Calculated properties

vdW-DF-C09 predicts that AlRuTi2 [P4/mmm, no. 123] (remark: doubtful: the average over energy may be far from the value at the Fermi level itself, and can even change the other way) has a density of states within about 0.4 eV of the Fermi level of 0.801 states/eV per atom.
LDA predicts that an arsenic-for-silicon substitution (next to 6 Ni and 4 Si) in ordered NiGe0.25Si0.75 [Pmm2, no. 25] (As doping level: 8.33%) has a density of states within about 0.4 eV of the Fermi level of 0.354 states/eV per atom.
WC predicts that ZrTiH4 [C2/m] (remark: doubtful: the average over energy may be far from the value at the Fermi level itself, and can even change the other way) has a density of states within about 0.4 eV of the Fermi level of 0.361 states/eV per atom.
PBEsol predicts that the neutral aluminum vacancy (next to 6 Al and 6 Ni) in Al5Ni3 [C2/m, no. 12] (32 atoms per supercell) has a density of states within about 0.4 eV of the Fermi level of 0.421 states/eV per atom.
PBEsol predicts that a neutral H interstitial in AuCdSn2 [P-3m1] (36-atom cell) (remark: doubtful: the k-mesh, or the interpolation on it, may be too coarse) has a density of states within about 0.4 eV of the Fermi level of 0.354 states/eV per atom.
LDA (VWN) gives a zinc-for-nickel substitution in NiSi [Pmmn, no. 59] (biaxial ε∥ = +0.75% on (001), 25% Zn) a density of states within about 0.4 eV of the Fermi level of 0.384 states/eV per atom.
r²SCAN predicts that MgMn3C [Pm-3m, no. 221] has a density of states within about 0.4 eV of the Fermi level of 0.463 states/eV per atom, a spin polarisation near the Fermi level of -20.16 % and a largest spin moment on one atom of 3.444 μB.
r²SCAN predicts that Fe substituting for Co in RuCoAl2 [R-3m] (1 in 8) has a density of states within about 0.4 eV of the Fermi level of 0.405 states/eV per atom, a spin polarisation near the Fermi level of -17.96 %, a net spin moment of the cell of 3.168 μB and a largest spin moment on one atom of 2.646 μB.
Measurements on PdCo (phase not stated) find an ordered moment of 2 μB (for Co, neutron diffraction). revPBE gives L10 PdCo a density of states within about 0.4 eV of the Fermi level of 1.294 states/eV per atom, a spin polarisation near the Fermi level of -78.20 %, a largest spin moment on one atom of 2.043 μB and an energy of mixing from Pd and Co in the Fm-3m structure of 56.08 meV/atom.
PBE predicts that Cu [Fm-3m] has a density of states within about 0.4 eV of the Fermi level of 0.319 states/eV per atom.
PBE predicts that Ni3CoSi8 [Pmmm, no. 47] has a density of states within about 0.4 eV of the Fermi level of 0.185 states/eV per atom.
PBEsol predicts that neutral hydrogen in an interstitial position in dhcp Al (48 atoms per supercell) has a density of states within about 0.4 eV of the Fermi level of 0.377 states/eV per atom.
LDA gives a neutral tungsten self-interstitial in W2C [P-31m, no. 162] (27 atoms per supercell) a density of states within about 0.4 eV of the Fermi level of 0.471 states/eV per atom.
r2SCAN+SOC predicts that ordered GaAs0.5Sb0.5 [R3m, no. 160] (remark: doubtful) has a density of states within about 0.4 eV of the Fermi level of 0.028 states/eV per atom.
PBE predicts that a bromine-for-sulfur substitution (next to 4 Hf and 1 Zr) in ZrHfGe2S2 [P4mm, no. 99] (1-in-8 replacement) has a density of states within about 0.4 eV of the Fermi level of 0.253 states/eV per atom.
PBE predicts that a neutral Co interstitial in CoNi2Si6 [Immm] (36-atom cell) has a density of states within about 0.4 eV of the Fermi level of 0.204 states/eV per atom.